formula, symmetry, functional, formation energy per atom [eV atom⁻¹]
NdMnSi2, "Cmcm, orthorhombic", r2SCAN meta-GGA, -0.6
CuAuSn, "I4/mmm, tetragonal", r2SCAN meta-GGA, -0.1
Lu3Y, P63/mmc, r2SCAN meta-GGA, 0.0
Th3P4-type Nd3Te4, -, r2SCAN meta-GGA, -1.7
ScMnSn2, "Pbam, orthorhombic", r2SCAN meta-GGA, -0.4
HfZr4N5, I4/m, r2SCAN meta-GGA, -1.9
CaAs2P, P-1, r2SCAN+rVV10, -0.7
Ho5Re2O12, "C2/m, monoclinic", r2SCAN meta-GGA, -3.2